First-principles data

Crystal & Space group & Functional & Remark & DOS within ~0.4 eV of E$_{F}$ [states/eV per atom] \\
\hline
Al3 Cu1 Ir4 & Fmmm & r2SCAN-L & doubtful & 0.380 \\